DFT results

- Mo5B2Si [I4/mcm]: r2SCAN N(E) within ~0.4 eV of EF 0.597 states/eV per atom